DFT (r2SCAN) predicts that a self-trapped electron in CsLiCN2 (P2/c, No. 13) (remark: no self-trapped carrier was found) has a stabilisation energy of the self-trapped state of 0.00 eV.

DD-RSH-CAM predicts that F on O's site in ZnO (F-43m) (remark: further charges may be stable) has a trap level Et − Ev (+/0) of 3.69 eV and a trap depth Ec − Et (+/0) of 0.03 eV.